Simulation summary

orthorhombic Sr2Ag4SnGe3 in C222, No. 21, Li substitutional on Ag (Li_Ag) (site 1 of 3), 1 out of 12 by HSE06 => substitution energy -0.29 eV
triclinic ZnInGa3 in P1, No. 1, Ag substitutional on Zn (Ag_Zn), 1 out of 5 by r²SCAN => substitution energy -0.07 eV
monoclinic SiGe in Cm, No. 8, Mn substitutional on Si (Mn_Si) (next to 3 Ge and 1 Si), 1 out of 18 by SevenNet-0 (machine-learned potential) => substitution energy 1.52 eV
rhombohedral bismuth telluride, Na substitutional on Bi (Na_Bi), 1 out of 14 by r2SCAN+rVV10+SOC (remark: doubtful: it includes the strain energy of another functional's geometry) => substitution energy -0.35 eV
orthorhombic K2ZnGe2O6 in C222_1, No. 20, Al substitutional on Zn (Al_Zn), 1 out of 4 by MACE-MPA-0 (machine-learned potential) => substitution energy -3.70 eV
monoclinic Mg2Cd2ZnS5 in Cm, No. 8, Ag substitutional on Zn (Ag_Zn), 1 out of 5 by TM (remark: doubtful: it includes the strain energy of another functional's geometry) => substitution energy 2.47 eV
cubic perovskite BaMoO3 in Pm-3m, Br substituting for O, 1 in 24 by PBEsol (remark: doubtful: the cell's symmetry or starting geometry may have kept it from a lower structure) => substitution energy 6.16 eV
tetragonal tantalum arsenide (TaAs) in I4_1md, No. 109, Ca substitutional on Ta (Ca_Ta), 1 out of 18 by r2SCAN+D3(BJ)-ATM+SOC (remark: doubtful: it includes the strain energy of another functional's geometry) => substitution energy 1.08 eV
orthorhombic Ga7AlAs8 in Fmm2, No. 42, In substitutional on Ga (In_Ga) (site 2 of 3), 1 out of 14 by PBEsol => substitution energy 0.37 eV
cubic Cu4InSb in F-43m, No. 216, Ge substitutional on Sb (Ge_Sb), 1 out of 4 by LDA (remark: doubtful: it includes the strain energy of another functional's geometry) => substitution energy -0.04 eV
1T-titanium diselenide, Pb substitutional on Ti (Pb_Ti), 1 out of 9 by r²SCAN (remark: doubtful: it includes the strain energy of another functional's geometry) => substitution energy 4.18 eV
orthorhombic UOs2Si2 in Fmmm, No. 69, Bi substitutional on Si (Bi_Si), 1 out of 16 by rVV10 (remark: doubtful: it includes the strain energy of another functional's geometry) => substitution energy 3.77 eV
HfPdTe4 in P-3m1, P substituting for Te (next to 3 Pd), 1 in 16 by r2SCAN+rVV10 => substitution energy 0.78 eV
orthorhombic Mg2Zn5O7 in Imm2, No. 44, Al substitutional on Zn (Al_Zn) (site 1 of 3), 1 out of 10 by PET-OMat-S (machine-learned potential) => substitution energy -2.52 eV
tetragonal CdSn3Te4 in P4/mmm, No. 123, Sb substitutional on Sn (Sb_Sn) (site 1 of 2), 1 out of 12 by BEEF-vdW (remark: doubtful: it includes the strain energy of another functional's geometry) => substitution energy 0.68 eV
orthorhombic Sr2Cu3ZnSn4 in C222, No. 21, Al substitutional on Sn (Al_Sn) (site 1 of 3), 1 out of 12 by PET-MAD-S 1.6 (machine-learned potential) => substitution energy 0.12 eV
L12 Pt3In in Pm-3m, Mg substituting for In, 1 in 8 by r2SCAN+SOC => substitution energy -0.71 eV
orthorhombic Sn4SeTe3 in Cmmm, No. 65, P substitutional on Se (P_Se), 1 out of 4 by SevenNet-0 (machine-learned potential) => substitution energy 1.03 eV
tetragonal Ti2Ga in I4/mmm, No. 139, Zr substitutional on Ti (Zr_Ti), 1 out of 18 by PBEsol => substitution energy 0.30 eV
trigonal Sn7Ge7Si2 in P3m1, No. 156, Ga substitutional on Ge (Ga_Ge) (site 3 of 7), 1 out of 21 by SOGGA (remark: doubtful: it includes the strain energy of another functional's geometry) => substitution energy 0.13 eV
ZrTi5C6 in P-3m1, N substituting for C (site 1 of 3), 1 in 24 by mBEEF (remark: doubtful: it includes the strain energy of another functional's geometry) => substitution energy -2.30 eV
stannite-type silver zinc tin sulfide, Pt substitutional on Ag (Pt_Ag), 1 out of 8 by PBEsol => substitution energy 1.06 eV
B2 IrAl in Pm-3m, No. 221, Pt substitutional on Al (Pt_Al), 1 out of 16 by LAK (remark: doubtful: it includes the strain energy of another functional's geometry) => substitution energy 3.29 eV
tetragonal Cu2CdSnTe4 in I-42m, No. 121, Ga substitutional on Cd (Ga_Cd), 1 out of 4 by HSE06 (remark: doubtful: it includes the strain energy of another functional's geometry) => substitution energy 0.81 eV
cubic Ag3NbS4 in P-43m, No. 215, Zn substitutional on Ag (Zn_Ag), 1 out of 12 by r2SCAN+D3(BJ)-ATM => substitution energy -0.08 eV
cubic Fe7InN2 in Fm-3m, No. 225, Ga substitutional on In (Ga_In), 1 out of 4 by PBEsol => substitution energy -1.28 eV
orthorhombic Sr5MgZn2 in Fmmm, No. 69, Zr substitutional on Sr (Zr_Sr) (9-fold site), 1 out of 20 by r²SCAN => substitution energy 1.48 eV
trigonal Sc3ZnAl3Ge2 in P31m, No. 157, Ga substitutional on Ge (Ga_Ge), 1 out of 6 by r²SCAN => substitution energy 0.23 eV
tetragonal In3GaP4 in P-4m2, No. 115, Pb substitutional on Ga (Pb_Ga), 1 out of 4 by LDA (remark: doubtful: it includes the strain energy of another functional's geometry) => substitution energy 1.62 eV
triclinic Cu4NiSi2S7 in P1, No. 1, Ga substitutional on Si (Ga_Si), 1 out of 4 by HSE06 (remark: doubtful: it includes the strain energy of another functional's geometry) => substitution energy 0.53 eV
monoclinic Ag7Al3 in Pm, No. 6, Cd substitutional on Ag (Cd_Ag) (site 3 of 7), 1 out of 28 by r2SCAN+SOC (remark: doubtful: it includes the strain energy of another functional's geometry) => substitution energy -0.06 eV
double perovskite strontium aluminum tantalate in Fm-3m, No. 225, Ba substitutional on Sr (Ba_Sr), 1 out of 8 by HSE06 (remark: doubtful: it includes the strain energy of another functional's geometry) => substitution energy 0.39 eV